With HISS, we obtain for defect complex of an oxygen vacancy and an added hydrogen atom near the a-SiO2/a-InGaZnO4 heterointerface (model 2) (distance from interface 2 into the amorphous InGaZnO4: 3.4 Å) (remark: one site in one model; the glass itself may hold the carrier; the passivant doesn't stay bonded at the defect; includes a wider rearrangement of the stack; its depth differs with its charge; the same calculation in HSE06 missed its lab check) a defect level (+3/+1) above EV of a-InGaZnO4 of 2.72 eV.